According to r2SCAN meta-GGA, Al₂Co₂Ir₂MnTi (space group P4̄m2) has a lattice constant a of 4.170 Å and a unit-cell edge length c of 6.014 Å.

According to WC, a (010)-oriented Li₂O₃Ta surface (space group C2/m) (4.4 Å film) has an ionization energy of 4.67 eV.

At the HSE06 hybrid DFT level, the point defect V_S⁰ (site 3 of 3) in S₅TeZn₆ (space group C2) (36-atom cell) shows a calculated largest Eg near the Fermi energy of 2.774 eV and a calculated electronic gap between occupied and empty levels of 2.774 eV.

At the r2SCAN+rVV10 level, the point defect Fe_Be (next to 10 Be, 1 Ni and 3 Zn) in Be₆NiZn (space group R3̄m) (1 in 24) shows a DOS within ~0.4 eV of EF of 0.224 states/eV per atom, a spin polarization near the Fermi level of -5.07 %, a net spin magnetisation per cell of 2.663 μB and a highest spin moment of any atom of 2.196 μB.

At the HSE06 hybrid DFT level, Pd3Au3Ag3In4Sn2 (space group R3) (remark: doubtful: the cell and its end members may not have kept one structure) shows a mixing enthalpy with respect to P3m1 PdAuAgSn₂ and P3m1 PdAuAgIn₂ of -20.61 meV atom⁻¹.

According to r2SCAN meta-GGA, ordered In₀.₂₅Al₀.₇₅P₀.₅Sb₀.₅ (space group R3m) has a ΔEf of -0.38 eV per atom.

According to r2SCAN meta-GGA, Cd substituting for In in Mg6PtIn2 (space group P31m) (1 in 12) has a DOS within ~0.4 eV of EF of 0.333 states/eV per atom.

At the DFT (PBEsol) level, AlZnZr₂ (space group I4/mmm) (remark: without LO-TO splitting) shows a highest-frequency Γ mode without LO–TO splitting of 313 1/cm.

According to DFT-LDA, the point defect v_Sb⁰ (site 1 of 2) in Sb₂Se₄V (space group C2/m) (28-atom cell) has a net spin magnetisation per cell of 9 μB and a highest spin moment of any atom of 2.603 μB.

According to rev-vdW-DF2, a (001)-oriented slab of AuBaMg₂ (about 13 Å thick (on the ordered crystal's own axes), with Li for the outermost Mg) has a DOS within ~0.2 eV of EF of 0.659 states/eV per atom.

According to r2SCAN+SOC, the point defect V_Pd⁰ in BaBiP₂Pd₄ (space group P4/mmm) (32-atom cell) has a DOS within ~0.4 eV of EF of 0.545 states/eV per atom.

According to DFT (PBEsol), a (112̄0)-oriented C₂GaSnZr₄ surface (space group P6̄m2) (6.6 Å film) has a WF of 3.13 eV.

At the r2SCAN+rVV10 level, a (112̄0)-oriented InLiSe₂ surface (space group R3̄m) (11.7 Å film) shows a calculated direct gap Eg,dir of 1.606 eV. Experimentally, bulk InLiSe2 (orthorhombic, Pna21) has a band gap of 2.86 eV (direct).

According to EAM (force field), TiAgCuAl (space group P4mm) (remark: without LO-TO splitting) has a highest-frequency Γ mode without LO–TO splitting of 271 1/cm.

At the SOGGA level, AgInSeTe (space group I2₁2₁2₁) shows a cell volume per atom of 29.7 Å3/atom.

At the DFT (PBEsol) level, ordered Sr₀.₅Ca₀.₅Mg₂Pt (space group Pm) shows a DOS within ~0.4 eV of EF of 0.522 states/eV per atom.

At the r2SCAN+SOC level, the point defect Sn_Ge (site 1 of 5) in Ge₅Mo₃Si₃V (space group Pm) (1 in 10) shows a DOS within ~0.4 eV of EF of 0.268 states/eV per atom.

According to r2SCAN meta-GGA, the point defect Pb_Al (next to 7 Al, 6 Fe and 1 La) in Al₇Fe₅La (space group C2) (1 in 14) has a DOS within ~0.4 eV of EF of 0.501 states/eV per atom, a spin polarization near the Fermi level of -32.99 %, a net spin magnetisation per cell of 21.28 μB and a highest spin moment of any atom of 2.639 μB.

According to r2SCAN meta-GGA, the point defect Ba_In⁰ in Ba₂InSr (space group P4mm) (32-atom cell, from the pure elements) has a defect formation energy of 1.42 eV.

At the DFT (PBEsol) level, a (100)-oriented B₂GaP₃ surface (space group Imm2) (6.7 Å film) shows a surface energy γ of 1.27 J m-2.

According to vdW-DF3-opt2, SrZn (space group Pnma) has a DOS within ~0.4 eV of EF of 0.900 states/eV per atom.

According to DFT (PBEsol), CrFe₂Ni₅ (space group I4/mmm) (remark: doubtful) has a S-wave velocity of the polycrystalline material of 3.538 km s⁻¹ and a θD from the mean sound velocity of 531.7 K.

According to AM05, the (010) surface of NbWAl6 (space group C2/m) (3.9 Å film) has a DOS within ~0.2 eV of EF of 0.857 states/eV per atom.

At the r2SCAN+rVV10 level, MoNb₄Si₃ (space group C2/c) shows a DOS within ~0.4 eV of EF of 0.550 states/eV per atom.

At the r2SCAN meta-GGA level, the point defect Pt_Ir in CoIrSi₂Sr₂ (space group P4̄m2) (1 in 4) shows a lattice constant a of 3.980 Å, a unit-cell edge length c of 9.056 Å, a mean dopant–neighbour distance over the 4 closest atoms of 2.368 Å and a relative change in volume per atom of 0.073 %.

According to PET-MAD-S 1.6+D3(BJ) (machine-learned potential), Se₄SnZr (space group Cmc2₁) has a lowest ω_opt(Γ) (< 0 if imaginary) of 30.09 1/cm.

According to r2SCAN meta-GGA, a (111)-oriented Fe surface (space group Fm3̄m) (7.9 Å film) (remark: doubtful) has a highest spin moment of any atom of 3.067 μB.

At the SOGGA11 level, the point defect V_Ti⁰ in InIr₂Ti (space group P4/mmm) (32-atom cell, from the pure elements) (remark: doubtful: it includes the strain energy of another functional's geometry) shows a defect formation energy of 3.38 eV.

According to HSE06 hybrid DFT, the point defect Al_Si (site 2 of 3) in Mg₉Si₅ (space group P6₃/m) (1 in 10) has a DOS within ~0.4 eV of EF of 0.164 states/eV per atom.

At the HSE06 hybrid DFT level, the point defect Al_Ge in Co₃GeMn₂ (space group P3̄m1) (1 in 6) (remark: doubtful: it includes the strain energy of another functional's geometry) shows a substitution energy of 0.10 eV.

According to TM, a (101̄0)-oriented Cd₆S₂Se₃Te surface (space group P31m) (6.4 Å film) has an E_vac − E_CBM of 3.81 eV.

At the r2SCAN meta-GGA level, the point defect Sn_As in Ag₃AsS₄ (space group I4̄2m) (1 in 5) shows a lattice constant a of 5.732 Å, a unit-cell edge length c of 11.18 Å, a mean dopant–neighbour distance over the 4 closest atoms of 2.412 Å and a relative change in volume per atom of 0.952 %.